Calculated properties

2H-WSe2 (P63/mmc) with Si on 2.08% of the Se sites (6.7×10²⁰ cm⁻³), bulk layered crystal, periodic array of neutral dopants, at the undoped r2SCAN+rVV10 lattice, no spin-orbit coupling; LAK on r²SCAN+rVV10 geometries (remark: not checked against measurements); calculated first moment of the Si p gap-state energy referenced to the VBM 0.76 eV; calculated Si p gap-state band bottom, measured from the valence-band maximum 0.70 eV; calculated silicon p gap-level top above the VBM 0.89 eV; occupied fraction of the Si p-like level inside the energy gap 0.0 %; share on Si of the Si p level in the gap 27 %